Calculated properties

## 2H-MoS2 (P63/mmc) with Nb on 12.5% of the Mo sites (2.3×10²¹ cm⁻³), bulk layered crystal, periodic array of neutral dopants, at the undoped r2SCAN+rVV10 lattice, no spin-orbit coupling
HSE06 on r2SCAN+rVV10 geometries results
remark: this method missed its lab check
Drude optical mass parallel to c for the rigid valence bands of the undoped host with the same number of holes: 1.16 m_e
optical effective mass in the plane normal to c of the pure host with the Fermi level rigidly shifted to give the same hole density: 0.786 m_e

## tungsten-doped R3m InGaZnO4 with a dopant concentration of 1.4×10²¹ cm⁻³ (11.1% of the zinc sites), crystalline, Ga and Zn in distinct layers, ordered neutral dopants, lattice constants fixed at pristine r2SCAN values, dopant site symmetry m, SOC neglected
TASK on r2SCAN geometries results
remark: the same calculation in HSE06 missed its lab check
optical effective mass along the c axis (undoped host, rigid bands, same electron concentration): 1.08 m_e
in-plane (⊥ c) electron optical mass for the rigid-band host at equal carrier concentration: 0.531 m_e

## ZnO (P63mc) with Ti on 6.25% of the Zn sites (2.6×10²¹ cm⁻³), periodic array of neutral dopants, at the undoped r2SCAN lattice, no spin-orbit coupling
HSE06 on r2SCAN geometries results
remark: this method missed its lab check
optical effective mass along the c axis (undoped host, rigid bands, same electron concentration): 0.538 m_e
in-plane (⊥ c) electron optical mass for the rigid-band host at equal carrier concentration: 0.557 m_e

## 2H-MoSe2 (P63/mmc) with Nb on 12.5% of the Mo sites (2.0×10²¹ cm⁻³), bulk layered crystal, periodic array of neutral dopants, at the undoped r2SCAN+rVV10 lattice, no spin-orbit coupling
HSE06 on r2SCAN+rVV10 geometries results
remark: this method missed its lab check
Drude optical mass parallel to c for the rigid valence bands of the undoped host with the same number of holes: 1.57 m_e
optical effective mass in the plane normal to c of the pure host with the Fermi level rigidly shifted to give the same hole density: 0.816 m_e

## 4H-SiC (P63mc) doped with arsenic to 1.3×10²¹ cm⁻³ (2.78% of the silicon sites), charge-neutral periodic doping, quasicubic site bonded to 4 carbon atoms, cell fixed to the undoped r2SCAN lattice, dopant site symmetry 3m, no spin-orbit interaction
LAK on r2SCAN geometries results
remark: the same calculation in HSE06 missed its lab check; another form is close in energy, and other methods may prefer it
optical effective mass along the c axis (undoped host, rigid bands, same electron concentration): 0.707 m_e
in-plane (⊥ c) electron optical mass for the rigid-band host at equal carrier concentration: 0.387 m_e

## Ga-site-doped InGaZnO4 (R3m, Ge/(Ge + Ga) = 6.25 at.%, N_Ge = 7.7×10²⁰ cm⁻³), periodically doped crystal, Ga and Zn segregated by layer, neutral dopants, cell held at the pristine r2SCAN size and shape, no spin-orbit interaction
DFT (r2SCAN) results
remark: the same calculation in HSE06 missed its lab check
optical effective mass along the c axis (undoped host, rigid bands, same electron concentration): 0.395 m_e
in-plane (⊥ c) electron optical mass for the rigid-band host at equal carrier concentration: 0.389 m_e

## GaN (P63mc) with Zn on 2.08% of the Ga sites (9.2×10²⁰ cm⁻³), periodic array of neutral dopants, at the undoped r2SCAN lattice, no spin-orbit coupling
LAK on r2SCAN geometries results
remark: the same calculation in HSE06 missed its lab check
Drude optical mass parallel to c for the rigid valence bands of the undoped host with the same number of holes: 1.50 m_e
optical effective mass in the plane normal to c of the pure host with the Fermi level rigidly shifted to give the same hole density: 1.46 m_e

## InGaZnO4 (R3m) with Nb on 25% of the Zn sites (3.1×10²¹ cm⁻³), crystal with Ga and Zn in separate layers, periodic array of neutral dopants, at the undoped r2SCAN lattice, no spin-orbit coupling
LAK on r2SCAN geometries results
remark: the same calculation in HSE06 missed its lab check
optical effective mass along the c axis (undoped host, rigid bands, same electron concentration): 0.960 m_e
in-plane (⊥ c) electron optical mass for the rigid-band host at equal carrier concentration: 0.555 m_e

## 2H-MoSe2 (P63/mmc) with Re on 3.12% of the Mo sites (5.0×10²⁰ cm⁻³), bulk layered crystal, periodic array of neutral dopants, at the undoped r2SCAN+rVV10 lattice, no spin-orbit coupling
r2SCAN on r2SCAN+rVV10 geometries results
remark: the same calculation in HSE06 missed its lab check
optical effective mass along the c axis (undoped host, rigid bands, same electron concentration): 0.609 m_e
in-plane (⊥ c) electron optical mass for the rigid-band host at equal carrier concentration: 0.703 m_e

## antimony-doped P6₃mc ZnO with 1.39% substitution on the zinc sublattice (5.9×10²⁰ dopant atoms/cm³), neutral dopants in a periodic supercell, lattice constants fixed at the undoped r2SCAN values, 3m site symmetry, without SOC
DFT (r2SCAN) results
remark: the same calculation in HSE06 missed its lab check; another form is close in energy, and other methods may prefer it
optical effective mass along the c axis (undoped host, rigid bands, same electron concentration): 0.385 m_e
in-plane (⊥ c) electron optical mass for the rigid-band host at equal carrier concentration: 0.401 m_e

## SnO2 (space group P42/mnm) with 2.08% of the Sn atoms replaced by Ta (5.7×10²⁰ cm⁻³), periodically repeated neutral dopants, lattice constants fixed at the undoped r2SCAN values, no SOC
LAK on r2SCAN geometries results
remark: the same calculation in HSE06 missed its lab check
optical effective mass along the c axis (undoped host, rigid bands, same electron concentration): 0.309 m_e
in-plane (⊥ c) electron optical mass for the rigid-band host at equal carrier concentration: 0.376 m_e

## tellurium-doped Si3Ge (P-4m2) with [Te_Si] = 1.5×10²¹ cm⁻³ (4.17% of that sublattice), ordered alloy, periodic array of neutral dopants, site beside 2 Si and 2 Ge, at the undoped r2SCAN lattice, site symmetry mm2, no spin-orbit coupling
LAK on r2SCAN geometries results
remark: the same calculation in HSE06 missed its lab check; another form is close in energy, and other methods may prefer it
optical effective mass along the c axis (undoped host, rigid bands, same electron concentration): 0.530 m_e
in-plane (⊥ c) electron optical mass for the rigid-band host at equal carrier concentration: 0.445 m_e

## tellurium-doped Si3Ge (P-4m2) with [Te_Ge] = 1.5×10²¹ cm⁻³ (12.5% of that sublattice), neutral dopants arranged periodically in an ordered alloy, fixed undoped r2SCAN cell, without spin-orbit interaction
LAK on r2SCAN geometries results
remark: the same calculation in HSE06 missed its lab check
optical effective mass along the c axis (undoped host, rigid bands, same electron concentration): 0.530 m_e
in-plane (⊥ c) electron optical mass for the rigid-band host at equal carrier concentration: 0.445 m_e

## 4H-SiC (P63mc) with P on 2.08% of the C sites (1.0×10²¹ cm⁻³), periodic array of neutral dopants, site beside 4 Si (hexagonal), at the undoped r2SCAN lattice, site symmetry 3m, no spin-orbit coupling
TASK on r2SCAN geometries results
remark: the same calculation in HSE06 missed its lab check; another form is close in energy, and other methods may prefer it
optical effective mass along the c axis (undoped host, rigid bands, same electron concentration): 0.554 m_e
in-plane (⊥ c) electron optical mass for the rigid-band host at equal carrier concentration: 0.371 m_e

## B-doped Si3Ge (P-4m2, 1.56% of Ge sites substituted, 1.9×10²⁰ cm⁻³), neutral dopants arranged periodically in an ordered alloy, fixed undoped r2SCAN cell, without spin-orbit interaction
TASK on r2SCAN geometries results
remark: the same calculation in HSE06 missed its lab check
Drude optical mass parallel to c for the rigid valence bands of the undoped host with the same number of holes: 0.283 m_e
optical effective mass in the plane normal to c of the pure host with the Fermi level rigidly shifted to give the same hole density: 0.288 m_e

## oxygen-doped P6₃mc GaN with 2.08% substitution on the nitrogen sublattice (9.2×10²⁰ dopant atoms/cm³), periodically repeated neutral dopants, lattice constants fixed at the undoped r2SCAN values, no SOC
HSE06 on r2SCAN geometries results
remark: this method missed its lab check
optical effective mass along the c axis (undoped host, rigid bands, same electron concentration): 0.376 m_e
in-plane (⊥ c) electron optical mass for the rigid-band host at equal carrier concentration: 0.423 m_e